Calculated properties

According to r²SCAN, C incorporated on the O sublattice next to F incorporated on the O sublattice (C(O)–F(O)) in monoclinic HfO2 has a binding energy of the complex ((C(O)-F(O))^4+ from C(O)^3+ + F(O)^1+, positive means attraction) of -0.53 eV, a binding energy of the complex ((C(O)-F(O))^2+ from C(O)^1+ + F(O)^1+, positive means attraction) of 0.05 eV and a binding energy of the complex ((C(O)-F(O))^1- from C(O)^2- + F(O)^1+, positive means attraction) of 0.73 eV.